Calculated properties

| formula | symmetry | functional | result |
|---|---|---|---|
| monoclinic Co₃Ir₂Ni₂ | C2/m | r2SCAN meta-GGA | ΔHf 0.02 eV per atom |
| triclinic C₂₀H₃₆Cl₂CuN₁₂O₈ | P1̄ | r2SCAN+rVV10 | ΔHf -0.15 eV per atom |
| monoclinic As₂MgPd₆ | C2/m | r2SCAN meta-GGA | 4d-projected local density of states at the Fermi level per eV per palladium atom 0.33; 4s-projected local density of states at the Fermi level per eV per arsenic atom 0.11; 4p-projected local density of states at the Fermi level per eV per arsenic atom 0.50 |
| monoclinic S₅SeSr₆ | C2/m | HSE06 hybrid DFT | calculated min. direct gap 3.79 eV; calculated energy gap including spin-orbit interaction 3.29 eV |
| LaYIrO6 | P-31c | r2SCAN shifted to the HSE06 gap | long-wavelength refractive index 2.38; ε∞ 5.65; refractive index at 589 nm 2.91; birefringence Δn at long wavelengths 0.067; Δn at 589 nm 0.109; absorption threshold for vertical transitions at α = 1 μm⁻¹ 2.12 eV |
| triclinic ordered Sb₂Se₂.₆₂₅S₀.₃₇₅ | P1̄ | r2SCAN+rVV10 shifted to the HSE06 gap | refractive index along c* at a wavelength of 589 nm 4.25; index of refraction at 589 nm along a principal axis tilted 34° from b 5.31; real part of the refractive index at 589 nm with the electric field 55° off the a axis 5.76 |
| trigonal InRh₃Zr₂ | P3̄m1 | r2SCAN meta-GGA | interband part of Im ε(ω) at a photon energy of 3 eV 19; interband part of Im ε(ω) at a photon energy of 5 eV 12 |
| orthorhombic CoRhRuTa | Pmmm | r2SCAN meta-GGA | logarithmic derivative of the magnetic moment with respect to volume 2.42; bulk modulus 247 GPa |
| BaCaAu2 | Amm2 | r2SCAN meta-GGA | ΔHf -0.77 eV per atom |
| tetragonal CaGe₂Pd₅Y | P4/mmm | r2SCAN meta-GGA | interband part of Im ε(ω) at a photon energy of 0.5 eV 55; interband part of Im ε(ω) at a photon energy of 0.75 eV 36; interband part of Im ε(ω) at a photon energy of 1 eV 27; interband part of Im ε(ω) at a photon energy of 1.25 eV 31; interband part of Im ε(ω) at a photon energy of 1.5 eV 28; interband part of Im ε(ω) at a photon energy of 2 eV 14 |
| cubic InIrRhTi | F4̄3m | r2SCAN meta-GGA | number of electrons in occupied 5s states per In atom 1.1; occupied In 5s band centre relative to EF -7.36 eV; number of electrons in occupied 5p states per In atom 2.4; occupied In 5p band centre relative to EF -4.24 eV |
| monoclinic CS₂Sc₄Se | P2/m | r2SCAN meta-GGA | density of electronic states at εF 0.33 per eV per atom |